DFT results

BEEF-vdW run on LuCaNaH6 (#174), +1.6% biaxial strain in the (11-20) plane, other dimensions held (remark: doubtful) finished: hole mass (harmonic mean over directions) = 1.491 m_e
PBEsol run on Pt12MnTi3 (#229) finished: bulk modulus = 261 GPa
r2SCAN run on HgLi2SiSSe3 (#8) (remark: doubtful) finished: hole mass (harmonic mean over directions) = 1.098 m_e
r2SCAN+rVV10 run on PtFeB2 (#38) finished: density of states within about 0.2 eV of the Fermi level = 0.294 states/eV per atom, mean Fermi velocity = 4.303 10⁵ m/s, spin polarisation near the Fermi level = -16.72 %, largest spin moment on one atom = 1.749 μB